r2SCAN on HSE06 geometries run on ordered Hf0.5Zr0.5O2 (No. 7), complex formed by Sc at the Hf position and F at the O position, polar orthorhombic phase, Hf and Zr in alternate (001) planes, charge -1, spin 1/2, on the O site with 2 Hf and 1 Zr at a mean 2.11 Å, about C1 symmetry, nucleus: Zr with 6 O at 2.08 to 2.27 Å and 1 F at 2.34 Å, with the most spin (remark: not checked against measurements; the sign means little, as η is near 1) finished: ⁹¹Zr quadrupole coupling constant CQ = -39.8 MHz
PBEsol on HSE06 geometries run on baddeleyite (O2Zr), Ni at the Zr position, charge +1, spin 1/2, about C1 symmetry, nucleus: Zr with 7 O at 2.04 to 2.26 Å, 4.23 Å from the atom with the most spin (remark: not checked against measurements; a lower, rearranged state exists) finished: ⁹¹Zr quadrupole coupling constant CQ = -29.6 MHz